Crystal  Symmetry  System  Functional  Energy relative to the unstrained structure [meV/atom]  Average in-plane stress (tensile positive) [GPa]
rhombohedral CoNi2Cu2  R3m  +1% biaxial strain in the (0001) plane  EAM (force field)  2.225  3.054